{"compound": "a-SiO2 (4.1 F/nm²)", "system": "N atom (bonded to 2 C and Mo, and to Si of the surface) of intact adsorbed Mo(NtBu)2(NMe2)2, at a coverage of 0.69/nm²", "method": "HSE06 ΔSCF on r2SCAN+rVV10 geometries", "remark": "its lab check passed, but had no case like this; one small patch, and a learned potential made the glass; the surface is metastable, as it has a lower form", "BE(N 1s) relative to E_vac of the surface prior to adsorption (single-line experimental calibration) [eV]": 405.05}